## zirconium vanadium molybdenum germanide Zr3VMo2Ge4 (Amm2)
LAK results
remark: doubtful: it includes the strain energy of another functional's geometry
formation energy referenced to the P4/mbm phases of V2MoGe2 and Zr2MoGe2: 39.35 meV atom⁻¹

## ZrV3Mo2Ge4 (Amm2)
LDA results
remark: doubtful: it includes the strain energy of another functional's geometry
formation energy referenced to the P4/mbm phases of V2MoGe2 and Zr2MoGe2: 48.25 meV atom⁻¹